Al₂NP in P4̄m2, #115 by rev-vdW-DF2 (remark: doubtful: the average over energy may be far from the value at the Fermi level itself, and can even change the other way) → density of states within about 0.4 eV of the Fermi level 0.148 states/eV per atom
Ge₆Hf₂Ta in C222, #21, neutral V_{Ge} center (next to 5 Ge, 4 Hf and 1 Ta), 36-atom cell by optPBE-vdW → density of states within about 0.4 eV of the Fermi level 0.392 states/eV per atom
ScHfPt4Si2 in Amm2, Ge substituting for Si (next to 3 Hf and 6 Pt), 25% Ge by rMS-RPBEl → density of states within about 0.4 eV of the Fermi level 0.329 states/eV per atom
MgPd2Zn in I4/mmm by MS0 → density of states within about 0.4 eV of the Fermi level 0.243 states/eV per atom
ZrPt2Se3Te3 in Cm by rev-vdW-DF2 → density of states within about 0.4 eV of the Fermi level 0.321 states/eV per atom
SnSbTe3 in P21/m, Si substituting for Sb, 1 in 8 by HISS → density of states within about 0.4 eV of the Fermi level 0.340 states/eV per atom
Mg2MnAu9 in P4/mmm, neutral Au vacancy (site 4 of 4), 24-atom cell by PBEsol → density of states within about 0.4 eV of the Fermi level 0.361 states/eV per atom, spin polarisation near the Fermi level -18.80 %, net spin moment of the cell 9.014 μB, largest spin moment on one atom 4.229 μB
BiTi₆Zn in P6̄m2, #187, Ag_{Bi} center, 1 in 6 by r2SCAN (remark: doubtful: the average over energy may be far from the value at the Fermi level itself, and can even change the other way) → density of states within about 0.4 eV of the Fermi level 1.084 states/eV per atom
As₂GaIn₅Sb₄ in Pm, #6, neutral As_{Sb} center (site 1 of 4), 24-atom cell by HSE06 → density of states within about 0.4 eV of the Fermi level 0.409 states/eV per atom
Ru4RhAl5 in P4/mmm, Co substituting for Ru (site 1 of 2), 1 in 16 by r2SCAN → density of states within about 0.4 eV of the Fermi level 0.594 states/eV per atom
Sb₁₀Se₃ in R3̄m, #166, P_{Se} center (6-fold site), 1 in 12 by LDA → density of states within about 0.4 eV of the Fermi level 0.164 states/eV per atom
Hf₃Ru₂Ta in P4/mmm, #123, neutral V_{Hf} center (8-fold site), 24-atom cell by PBEsol → density of states within about 0.4 eV of the Fermi level 0.760 states/eV per atom
CaLa2CrO6 in R-3, V substituting for Cr, 1 in 4 by r2SCAN (remark: doubtful: the cells may differ in a second way, such as a distortion that only some of them made, so their differences needn't come from the stated change) → density of states within about 0.4 eV of the Fermi level 0.163 states/eV per atom
Co₆Si₅Ti in P2/m, #10 by HSE06 → density of states within about 0.4 eV of the Fermi level 0.194 states/eV per atom, spin polarisation near the Fermi level 56.54 %, largest spin moment on one atom 1.191 μB
FLa₄P₃ in Cmmm, #65, O_{P} center (site 1 of 2), 1 in 12 by r2SCAN+SOC → density of states within about 0.4 eV of the Fermi level 0.425 states/eV per atom
TaMn4Zn in F-43m by HSE06 → density of states within about 0.4 eV of the Fermi level 0.477 states/eV per atom, spin polarisation near the Fermi level -34.32 %
Sn7Ge4Si in P3m1 by HSE06 → density of states within about 0.4 eV of the Fermi level 0.064 states/eV per atom
C₃Ga₂Ta₅ in R3̄m, #166, Cl_{C} center (site 2 of 2), 16.7% Cl by LDA → density of states within about 0.4 eV of the Fermi level 0.372 states/eV per atom
Mo₆VW₅ in Immm, #71 by r2SCAN+SOC → density of states within about 0.4 eV of the Fermi level 0.452 states/eV per atom
Co₂P₂Ti in I4/mmm, #139 by r2SCAN → density of states within about 0.4 eV of the Fermi level 0.478 states/eV per atom, spin polarisation near the Fermi level 6.98 %, largest spin moment on one atom 0.607 μB
Ag₅Ca₆Ir in C2/m, #12, Pt_{Ag} center (next to 8 Ca), 1 in 15 by LDA → density of states within about 0.4 eV of the Fermi level 0.537 states/eV per atom
Zr4RuRh in P4/mmm, neutral Rh vacancy, 24-atom cell by MS1 → density of states within about 0.4 eV of the Fermi level 0.829 states/eV per atom
δ-MoN in P63mc, Cr substituting for Mo (site 1 of 2), 1 in 16 by OFR2 → density of states within about 0.4 eV of the Fermi level 0.411 states/eV per atom
Cr23C6 in Fm-3m by optB88-vdW → density of states within about 0.4 eV of the Fermi level 0.841 states/eV per atom